DFT results

[r²SCAN] AgAlPd2 [P4/mmm, no. 123]: bulk modulus B0 = 147 GPa